Computed values

amorphous InGaZnO4 of low density (5.24 g/cm³), O atom (bonded to 1 In, 1 Ga and 1 Zn; 3.70 Å from the defect) at interstitial H (charge +1; as a hydroxyl; nearest metals Zn at 2.5 Å, In at 2.7 Å, Ga at 3.2 Å, Ga at 3.4 Å and Zn at 3.5 Å) / r²SCAN (remark: such values missed their lab check; a learned potential made the glass) / ¹⁷O quadrupole coupling constant (C_Q) 5.03 MHz / quadrupolar asymmetry 0.50